Computed values

At the r²SCAN+U level, hexagonal FeRaO$_{3}$ (P6$_{3}$mc) shows a maximum on-site magnetic moment of 3.82 μB, a J$_{s}$ of 0.00 T and an energy advantage of parallel spin alignment over the best alternative arrangement of -22 meV per magnetic atom.
According to r²SCAN+U+rVV10, orthorhombic Mn(AsF₆)F₂ (Imm2, orthorhombic) has a net magnetization of 0.00 μB/atom.
According to PBE, FeCo2B (I-4) has a maximum on-site magnetic moment of 2.28 μB, a J$_{s}$ of 1.37 T, an unsigned degree of spin polarisation at E$_{F}$ of 43 % and an energy advantage of parallel spin alignment over the best alternative arrangement of 82.4 meV per magnetic atom.
At the r²SCAN level, cubic CrGe (P2$_{1}$3) shows a net magnetization of 0.00 μB/atom.